Simulation summary

LDA run on SrWO4 (P2/c) finished: ΔE relative to I41/a = 22.82 meV/atom
LDA run on BaMoO₄ (I4₁/amd, #141) finished: ΔE relative to I41/a = 45.43 meV/atom